* orthorhombic Y2Si (No. 63): optB88-vdW density of states within about 0.2 eV of the Fermi energy 0.611 states/eV per atom
* BaLa3 (P4/mmm): DFT-r2SCAN density of states within about 0.2 eV of the Fermi energy 1.415 states/eV per atom, average electron speed at the Fermi level 3.022 10⁵ m/s, direction-averaged Drude plasma frequency 3.561 eV, free-carrier plasma energy in the ab plane 3.784 eV, ωp ∥ c 3.067 eV, orientationally averaged ρλ figure of merit 15.57 10⁻¹⁶ Ω m²
* monoclinic Sn5GeSi3C (No. 8), at 1 GPa: r²SCAN+SOC density of states within about 0.2 eV of the Fermi energy 0.046 states/eV per atom
* trigonal ZrSiCSn (No. 156): SCAN+rVV10 density of states within about 0.2 eV of the Fermi energy 0.498 states/eV per atom, average electron speed at the Fermi level 2.937 10⁵ m/s
* Cu3Ni (Pmm2), on the lattice of Cu3Al: DFT-r2SCAN density of states within about 0.2 eV of the Fermi energy 0.459 states/eV per atom, average electron speed at the Fermi level 4.860 10⁵ m/s, direction-averaged Drude plasma frequency 5.519 eV, orientationally averaged ρλ figure of merit 9.295 10⁻¹⁶ Ω m²
* cubic Pt7Al (No. 225), keeping the Ir7Al lattice: OFR2 (remark: doubtful) density of states within about 0.2 eV of the Fermi energy 0.976 states/eV per atom
* Mn3Co4Ge (I4/mmm): DFT-r2SCAN density of states within about 0.2 eV of the Fermi energy 0.586 states/eV per atom, spin polarisation near the Fermi level 82.96 %, largest single-site spin moment (m_max) 3.143 μ_B
* W2Re (Cmmm): DFT-PBEsol density of states within about 0.2 eV of the Fermi energy 0.716 states/eV per atom, Hill shear modulus 153.7 GPa, Young's modulus (Voigt–Reuss–Hill average) 401.5 GPa, ν_VRH 0.306, polycrystalline longitudinal sound velocity 5.242 km s⁻¹, polycrystalline transverse sound velocity 2.772 km s⁻¹
* L12 TiPd3 (Pm-3m), -3% uniaxial strain along [111]: OFR2 (remark: doubtful: the average over energy may be far from the value at the Fermi level itself, and can even change the other way) density of states within about 0.2 eV of the Fermi energy 0.480 states/eV per atom, average electron speed at the Fermi level 2.308 10⁵ m/s
* monoclinic Ga3SeS (No. 10): DFT-HSE06 density of states within about 0.2 eV of the Fermi energy 0.179 states/eV per atom
* monoclinic ordered TiSi0.5Ge0.5 (No. 10): optB88-vdW density of states within about 0.2 eV of the Fermi energy 0.570 states/eV per atom, average electron speed at the Fermi level 3.530 10⁵ m/s
* rock-salt InP, +1% isotropic strain within the (110) plane: DFT-PBEsol density of states within about 0.2 eV of the Fermi energy 0.537 states/eV per atom, average electron speed at the Fermi level 7.393 10⁵ m/s, E_strained − E_unstrained 2.055 meV/atom, average in-plane stress (σxx + σyy)/2 (tensile > 0) 1.553 GPa